DFT results

In experiments on MgTiO3 (R-3), the band gap is 3.7 eV (298 K). geikielite (MgTiO3) [R-3] was studied in DFT-PBE, where its calculated smallest direct gap equals 3.576 eV.

HgZnS2 [P3m1] was studied in DFT-PBEsol (remark: without LO-TO splitting), where its top optical phonon equals 327 cm⁻¹.

Within SevenNet-0+D3(BJ) (machine-learned potential), trigonal AlInGa2O6 [#164] is found to have a bulk modulus of 186 GPa.

Within DFT-PBEsol, tetragonal Na2Mg2CS [#99] (biaxial ε∥ = +1.5%, (001) plane) is found to have a strain normal to the (001) plane of -1.003 %.